| formula | symmetry | case | theory | result |
|---|---|---|---|---|
| wolframite indium tantalate | - | Si_O (next to 1 In and 2 Ta), substitution level 1/16 | HSE | computed widest band gap in the vicinity of the Fermi level 2.081 eV; computed HOMO-LUMO gap 2.039 eV |
| Sc5Ru4Ga | P4/mmm | neutral Ru vacancy (site 2 of 2), 40-atom cell | OFR2 | mean density of states in a window of roughly ±0.4 eV centred on EF 0.675 states/eV per atom |